First-principles data

| crystal | symmetry | method | result |
|---|---|---|---|
| full-Heusler Ru2TiGe | - | HSE06 | computed smallest direct gap 0.91 eV; computed SOC-corrected band gap 0.68 eV |
| CaTe2O7 | Imma | HSE06 | computed smallest direct gap 2.87 eV |
| Mg3WO6 | R-3 | HSE06 | computed smallest direct gap 4.88 eV; computed SOC-corrected band gap 4.74 eV |
| MgCdTe2 | I-42d | HSE06 | computed smallest direct gap 2.39 eV |
| MgSnI4 | Imma | r2SCAN | computed smallest direct gap 2.62 eV |
| Ga2SeS | P321 | HSE06 | computed smallest direct gap 2.26 eV |
| Ni(BF4)F | I-4 | r2SCAN+U | computed smallest direct gap 5.18 eV |
| MgMn4Ta4Nb4O24 | P1 | HSE06 | computed smallest direct gap 1.68 eV; density 6.52 g cm⁻³; energy above the convex hull of competing phases 56 meV per atom |